Computed values

Q: What does SG4 give for a Sc_Ti center in hexagonal titanium monosulfide [P-6m2, No. 187] (1-in-18 replacement)?
A: The density of states within about 0.4 eV of the Fermi energy is 0.451 states/eV per atom.

Task: estimate the WC result for a Ni_Fe⁰ center (next to 3 Co, 4 Fe, 3 Ni and 2 Pd) in monoclinic Fe₆Co₂PdNi₃ [P2/m, No. 10] (24-atom host supercell).
Answer: density of states within about 0.4 eV of the Fermi energy 0.893 states/eV per atom, DOS spin polarization near EF -47.67 %, M_tot per cell 40.57 μB and highest spin magnetic moment among all atomic sites 2.673 μB